First-principles data

## Ge2SiC (Cm)
WC results
average DOS within approximately ±0.2 eV of the Fermi level: 0.062 states/eV per atom